Calculated properties

| Crystal | Case | Method | Remark | Result |
|---|---|---|---|---|
| clean Al(111) | surface Al atom (bonded to 7 Al, and to Si of the adsorbate; 0.3 Å above the adsorbate-free surface's top heavy atom) beside the adsorbed product of the step SiHMe3 → SiMe3* + H*, coverage 0.91 per nm² | r2SCAN ΔSCF on r2SCAN+rVV10 geometries | its lab check passed, but had no case like this; the product may have lower forms | Al 2p3/2 BE (vs. EF, one-point calibration to experiment) 72.57 eV; XPS chemical shift of Al 2p3/2 from the substrate component -0.08 eV; initial-state contribution to the Al 2p3/2 core-level shift relative to the substrate peak -0.09 eV; ΔBE_final(Al 2p3/2) vs. substrate peak 0.01 eV |
| AlN(0001) surface with 3/4 of the topmost Al atoms terminated by OH and the remaining 1/4 by H2O | surface Al atom (bonded to 3 N, and to O of the adsorbate; 1.8 Å below the adsorbate-free surface's top heavy atom) beside reacted acetic acid (split into C2H3O2 (on Al) and H (on O)), coverage 1.00 per nm² | PBEsol ΔSCF on r2SCAN+rVV10 geometries | its lab check passed, but had no case like this; the slab has an unscreened polarization field; the surface is metastable, as it has a lower form; the slab's own field lowers the top's lines by roughly 0.55 eV against the substrate's; its calibration, in a metal, may not carry over; other products may be lower | Al 2p3/2 core-level binding energy (CLBE, from the surface's pre-adsorption vacuum level, aligned to one measured peak) 78.49 eV |
| clean Co(0001) | Al atom (in C2H6Al; bonded to 2 C, and to 3 Co of the surface) of the adsorbed product of the step AlMe3 → AlMe2* + Me*, coverage 1.19 per nm² | PBEsol ΔSCF on r2SCAN+rVV10 geometries | its lab check passed, but had no case like this; its calibration, in a metal, may not carry over; the product may have lower forms | Al 2p3/2 BE (vs. EF, one-point calibration to experiment) 72.23 eV |
| clean surface of Al2O3 in the amorphous phase | surface Al atom (bonded to 3 O, and to N of the adsorbate; 0.2 Å below the adsorbate-free surface's top heavy atom) beside intact adsorbed HNMe2, coverage 0.90 per nm² | r2SCAN ΔSCF on r2SCAN+rVV10 geometries | one small patch, and a learned potential made the glass; its calibration, in a metal, may not carry over | Al 2p3/2 core-level binding energy (CLBE, from the surface's pre-adsorption vacuum level, aligned to one measured peak) 79.14 eV |